Formula; Space group; Case; Theory; Result
Hf2MnRh; -; (110) film, about 9 Å thick; DFT (PBEsol); "electronic DOS in a window of about ±0.2 eV centered on the Fermi energy 0.814 states/eV per atom; spin polarization near the Fermi level -46.29 %; largest single-site spin moment (m_max) 2.380 Bohr magnetons"
WRuO4; Cmmm; -; rev-vdW-DF2; electronic DOS in a window of about ±0.2 eV centered on the Fermi energy 0.495 states/eV per atom
Al2 Ir2 La1; -; (100)-oriented film, film thickness ~8 Å, plane indexed on the ordered lattice; DFT (PBEsol); electronic DOS in a window of about ±0.2 eV centered on the Fermi energy 0.565 states/eV per atom
(010) monoclinic Hg2 O1 Rb4 surface; C2/m; film thickness 10.7 Å; DFT (PBEsol); electronic DOS in a window of about ±0.2 eV centered on the Fermi energy 0.520 states/eV per atom